DFT results

Pd at an W site in a-W4N, site-averaged | PBEsol on r²SCAN geometries (remark: not checked against measurements; a learned potential made the glass; sites were chosen for an easy hop of the host's atom) | barrier to hop into a neighbouring W vacancy: 0.50 eV